{"formula": "the reaction Ru(acac)2(CO)* → Ru(acac)(CO)* + acac* on Ru(0001)", "case": "acac: acetylacetonate", "xc": "rev-vdW-DF2", "dTS(Ru-O), breaking bond [angstrom]": 2.95, "ν‡ (magnitude of the imaginary frequency, fixed slab) [cm⁻¹]": 66, "total net Bader charge of the adsorbed species in the TS geometry [e]": -1.01, "ZPE correction to Ea,fwd [eV]": -0.02}
{"formula": "reaction Ru(acac)2* + H* → Ru(acac)* + Hacac* on Ru/Si-terminated CsCl-type RuSi(110)", "case": "Hacac: acetylacetone (enol), acac: acetylacetonate", "xc": "rev-vdW-DF2", "remark": "the surface itself rearranges; the barrier may be too low, as DFT didn't follow the whole path; DFT didn't follow the whole path", "dTS(Ru-O), breaking bond [angstrom]": 3.05, "r(O···H) of the newly forming bond in the transition structure [angstrom]": 1.21, "ν‡ (magnitude of the imaginary frequency, fixed slab) [cm⁻¹]": 838, "total net Bader charge of the adsorbed species in the TS geometry [e]": -1.18, "ZPE correction to Ea,fwd [eV]": -0.08}
{"formula": "RuO* dissociation to Ru* and O* on the Al-terminated RuAl(100) surface", "xc": "rev-vdW-DF2", "remark": "the program warned about an electronic state", "dTS(Ru-O), breaking bond [angstrom]": 2.67, "ν‡ (magnitude of the imaginary frequency, fixed slab) [cm⁻¹]": 134, "total net Bader charge of the adsorbed species in the TS geometry [e]": -3.16, "ZPE correction to Ea,fwd [eV]": -0.03}